Simulation summary

Crystal; Space group; Method; Result
Cs₄PtSn₉; P2/c; r²SCAN+rVV10; incompressibility 11 GPa
CuMg12BS14; P1; r²SCANh; magnetic moment 0.00 μB/atom